Q: What does the study of adsorption in BEEF-vdW (on RPBE's structures) give for the (100) facet of tetragonal NbTe<sub>4</sub> (space group P4/mcc, No. 124)?
A: The σ<sub>BEEF</sub>-vdW(ΔE<sub>ads</sub>(H)) is 0.09 eV, the σ<sub>BEEF</sub>-vdW(ΔE<sub>ads</sub>(S)) is 0.09 eV and the BEEF-vdW ensemble uncertainty in the adsorption energy difference between H and S is 0.09 eV.